First-principles data

DD-RSH-CAM run on Pb4S3Te [Amm2], point defect V(Te)^0, 32-atom cell finished: theoretical energy gap between occupied and unoccupied states = 0.147 eV
HSE06 run on SrBiSe2F, point defect Ge(Bi) in a sheet, 1 in 4 finished: theoretical energy gap between occupied and unoccupied states = 0.000 eV
LDA run on AgCuCdSiSe4 [I-4] finished: theoretical energy gap between occupied and unoccupied states = 0.107 eV
HSE06 run on Ti4AlN3 [P6_3/mmc], point defect Au(Al), 16.7% Au finished: theoretical energy gap between occupied and unoccupied states = 0.000 eV
HSE06 run on NaAgC2N2 [R-3m], Cd substituting for Ag, 1 in 4 finished: theoretical energy gap between occupied and unoccupied states = 0.000 eV
r2SCAN+D4 run on Sb4SeTe5 [R3m], point defect As(Te) (site 2 of 5), 20% As finished: theoretical energy gap between occupied and unoccupied states = 0.000 eV
HSE06 run on NbAs [I4_1md], point defect Mn(As), 1 in 18 (remark: doubtful: the moment doesn't fit the electron count, so bands are partly filled on this k-mesh) finished: theoretical energy gap between occupied and unoccupied states = 0.000 eV, M_tot per cell = 3.5 μ_B, largest single-site spin moment (m_max) = 4.056 μ_B
vdW-DF2 run on Mo3S3Se2Te [P3m1], point defect P(Te), 1 in 4 finished: theoretical energy gap between occupied and unoccupied states = 0.000 eV
PBEsol+SOC run on AgSnSb [F-43m] finished: theoretical energy gap between occupied and unoccupied states = 0.000 eV
B3LYP run on Hf2SSe3 [P3m1], point defect Ta(Hf) (next to 3 S and 3 Se), 1 in 8 finished: theoretical energy gap between occupied and unoccupied states = 0.000 eV
HSE06 run on stannite Cu2ZnGeTe4, point defect Hg(Cu), 1 in 8 finished: theoretical energy gap between occupied and unoccupied states = 0.000 eV
SOGGA11 run on SnGe5Te6 [Pm], point defect Sb(Ge) (site 3 of 3), 1 in 10 finished: theoretical energy gap between occupied and unoccupied states = 0.000 eV